Task: estimate the r²SCAN result for a (100)-oriented surface of chromium phosphide (CrP) (I41md, tetragonal) (10.5 Å film).
Answer: theoretical band gap 0.00 eV